Simulation summary

r2SCAN gives Fe replacing Ga at the As-core Frank partial of vacancy type in cubic GaAs in F-43m, no. 216 (Burgers vector b = 1/3⟨111⟩, dislocation line ∥ ⟨110⟩, stacking fault plane (111), most stable core found, defect spacing along the line 16.0 Å) (remark: not checked against measurements; includes the potential of a charged line, which depends on the cell) a transition level above the bulk valence band (+1/0, at the core) of 0.26 eV and a transition level above the bulk valence band (0/-1, at the core) of 0.54 eV.